DFT results

compound & functional & remark & result \\
\hline
Ti5Al2C3(0001) grown on tin telluride (111) & r²SCAN+rVV10 & this method failed a lab check: work of separation & ideal work of separation (W_sep) 2.75 J m-2 \\
InAlAs2(110)–potassium interface & r²SCAN with HSE06 band edges & this method failed a lab check: a barrier's change between two contacts on one III–V crystal; this method failed a lab check: a barrier's change between two nitrides or other such compounds on Si or Ge & ΦBn 0.24 eV; ΦBp 1.12 eV \\
cobalt aluminate (110) deposited on cubic cadmium sulfide (110) & r²SCAN+rVV10 with HSE06 band edges & - & Ev(film) - Ev(substrate) -0.26 eV; Ec(film) - Ec(substrate) 2.72 eV \\
bismuth(0001) grown on thallium(0001) & r²SCAN+rVV10 & - & ideal work of separation (W_sep) 0.64 J m-2; closest atomic contact across the interface 3.17 Å; Φ(film) − Φ(substrate) 0.60 eV \\